Calculated properties

a-HfO2 (6.7 OH/nm²), reaction [C4H10O3Si]H* + HfCp(NMe2)3 → [C4H10O3Si]Hf(C5H5)(NMe2)2* + HNMe2 (HfCp(NMe2)3 = (cyclopentadienyl)tris(dimethylamido)hafnium) at a full inhibitor layer of butyltrihydroxysilane (bound by Si(nBu)(OH)3 + OH* → SiC4H11O3* + H2O; 4.2 per nm²), less one molecule per cell,, 1.19 nm² cell / rev-vdW-DF2//r2SCAN+rVV10 (remark: not checked against measurements; one patch of a glass that a learned potential made; the reference layer relaxed to a lower form) / energy change of reaction from isolated reactants to adsorbed products -0.98 eV
Se vacancy near the interface of h-BN on monolayer WSe2, 1.6 Å into the monolayer WSe2 from interface 2, at a site bonded to 3 W / HSE06+D3(BJ) (remark: one site in one model) / net spin magnetic moment in charge state 0 0.00 μB / d_min(W–W) across the vacancy, q = 0 3.08 Å
amorphous HfO2 on amorphous InGaZn4O7, O atom (bonded to 3 Hf at 1.94 to 2.21 Å; 3.2 Å from the defect's centre; 1.9 Å into the amorphous HfO2 from the interface) at an O vacancy with 2 N in place of 2 O beside it (charge +2; 0.8 Å into the amorphous InGaZn4O7 from the interface) in a stack / r2SCAN ΔSCF on HSE06 geometries (remark: atoms' shifts narrowly missed their lab check; one small model of the interface; includes a wider rearrangement of the stack; atoms move off their sites) / O 1s core-level shift relative to the same atom in the defect-free structure 0.85 eV
Zn–Se pair (neutral atoms, isolated), lowest electronic state found, relative to the separate atoms / scalar-relativistic LDA (remark: not checked against measurements) / energy relative to the separated atoms at R = 0.6 Å 893.7 eV / energy relative to the separated atoms at R = 0.7 Å 523.4 eV / energy relative to the separated atoms at R = 0.8 Å 293.9 eV / energy relative to the separated atoms at R = 0.9 Å 168.6 eV / energy relative to the separated atoms at R = 1 Å 100.2 eV / energy relative to the separated atoms at R = 1.1 Å 61.04 eV
WSi2 (space group I4/mmm, No. 139), Ti_{Si} / optB86b-vdW on r2SCAN geometries (remark: not checked against measurements; may not be converged with the cell's size) / heat of solution of titanium (references: bulk Ti and bulk Si) 0.84 eV
reduction [SbCl2(OH)4]⁻ + 2 H⁺ + 2 e⁻ → [SbCl2(OH)2]⁻ + 2 H2O in aqueous solution / DLPNO-CCSD(T)/CBS//B3LYP-D4 plus ωB97M-V/SMD solvation with no outer waters (remark: the same calculation in ωB97M-V/SMD missed its lab check; the method's mean absolute error on like measurements is 0.29 V) / E° vs SHE 0.73 V
Cl-covered Si(001)-2×1, with one C atom just under the site, reaction SiH4(g) + Cl* → H* + SiH3Cl(g) (exchange with a surface group; the two bonds swap partners) at a surface Si atom, 2.36 nm² cell / r2SCAN+rVV10 / d(H–Si) at the TS (bond formed) 1.62 Å / d(Si–Cl) at the TS (bond formed) 2.43 Å / R(H-Si) in the transition-state geometry, bond broken 1.73 Å / R(Si-Cl) in the transition-state geometry, bond broken 2.42 Å / lower bound on the TS imaginary frequency 268 cm⁻¹
α-cristobalite SiO2(101) surface with 4.9 single silanol groups per nm², C atom (in C13H17HfO; bonded to 3 H and C; one of 2 alike) of the adsorbed product of the step O-H* + Hf(MeCp)2Me(OMe) → O-Hf(MeCp)2(OMe)* + CH4, coverage 0.61 per nm² / r2SCAN ΔSCF on r2SCAN+rVV10 geometries (remark: not checked against measurements; the product may have lower forms) / core-level C 1s binding-energy shift (relative to C bonded to 3 H and C in gaseous Hf(MeCp)2Me(OMe)) -0.20 eV / initial-state part of the C 1s shift (relative to C bonded to 3 H and C in gaseous Hf(MeCp)2Me(OMe)) 0.45 eV / final-state (screening) part of the C 1s shift (relative to C bonded to 3 H and C in gaseous Hf(MeCp)2Me(OMe)) -0.65 eV